## SrMg2Ag [Cmcm]
DFT-PBEsol results
minimum optical phonon frequency ω_min at the Γ point (imaginary modes negative): 60.65 cm-1

## MgInBi [Pnma]
DFT-PBEsol results
minimum optical phonon frequency ω_min at the Γ point (imaginary modes negative): 26.00 cm-1

## NiAgCu5 [R3m]
DFT-PBEsol results
minimum optical phonon frequency ω_min at the Γ point (imaginary modes negative): 47.70 cm-1

## NbNi8 [I4/mmm]
DFT (r2SCAN) results
remark: doubtful
minimum optical phonon frequency ω_min at the Γ point (imaginary modes negative): 164.6 cm-1

## Rb2RuI6 [Fm-3m]
DFT-PBEsol results
minimum optical phonon frequency ω_min at the Γ point (imaginary modes negative): 14.10 cm-1

## Co3Pt2Al [P4/mmm]
DFT-PBEsol results
minimum optical phonon frequency ω_min at the Γ point (imaginary modes negative): 81.54 cm-1

## Y4TaN5 [I4]
PET-OMat-S (machine-learned potential) results
minimum optical phonon frequency ω_min at the Γ point (imaginary modes negative): 139.4 cm-1

## Ga2Al2PSb3 [Cm]
PET-MAD-S 1.6 (machine-learned potential) results
minimum optical phonon frequency ω_min at the Γ point (imaginary modes negative): 51.93 cm-1

## Pd2InSb [P21/c]
SevenNet-l3i5 (machine-learned potential) results
minimum optical phonon frequency ω_min at the Γ point (imaginary modes negative): 48.88 cm-1

## Ti3Ru4Zn [R-3m]
DFT-PBEsol results
minimum optical phonon frequency ω_min at the Γ point (imaginary modes negative): 138.3 cm-1

## Cu2HfSe3 [C2/m]
DFT-PBEsol results
minimum optical phonon frequency ω_min at the Γ point (imaginary modes negative): 40.45 cm-1

## RbGeVCl6 [P312]
DFT-PBEsol results
minimum optical phonon frequency ω_min at the Γ point (imaginary modes negative): 32.89 cm-1

## TeAsI [P21/m]
rVV10 results
minimum optical phonon frequency ω_min at the Γ point (imaginary modes negative): 53.69 cm-1

## ZrPd2Ag [P4/mmm]
SevenNet-0 (machine-learned potential) results
minimum optical phonon frequency ω_min at the Γ point (imaginary modes negative): 67.25 cm-1

## Fe2CoNi2 [R-3m]
DFT-PBEsol results
minimum optical phonon frequency ω_min at the Γ point (imaginary modes negative): 77.52 cm-1

## MgZrSn [P4/nmm]
MACE-MPA-0 (machine-learned potential) results
minimum optical phonon frequency ω_min at the Γ point (imaginary modes negative): 54.81 cm-1

## Zr3IrRh2Zn3 [P-62m]
PET-OMAD-S (machine-learned potential) results
minimum optical phonon frequency ω_min at the Γ point (imaginary modes negative): 97.94 cm-1

## Fe8Al3 [R-3m]
DFT-PBEsol results
minimum optical phonon frequency ω_min at the Γ point (imaginary modes negative): 112.8 cm-1

## LaPdBi2 [P4/nmm]
PET-OMat-S (machine-learned potential) results
minimum optical phonon frequency ω_min at the Γ point (imaginary modes negative): -26.13 cm-1

## ordered K0.4Li0.6Br [C2/m]
MACE-MPA-0 (machine-learned potential) results
minimum optical phonon frequency ω_min at the Γ point (imaginary modes negative): 37.12 cm-1

## Co2Pt2Cu3 [C2/m]
EAM (force field) results
minimum optical phonon frequency ω_min at the Γ point (imaginary modes negative): 70.31 cm-1

## Mn5Ni [P-62m]
MACE-MPA-0 (machine-learned potential) results
minimum optical phonon frequency ω_min at the Γ point (imaginary modes negative): 117.8 cm-1

## ordered Mg0.4Zn0.6Se [I-4m2]
PET-MAD-S 1.6 (machine-learned potential) results
minimum optical phonon frequency ω_min at the Γ point (imaginary modes negative): 46.00 cm-1

## ordered PdSe0.5S1.5 [P21]
DFT-PBEsol results
minimum optical phonon frequency ω_min at the Γ point (imaginary modes negative): 27.64 cm-1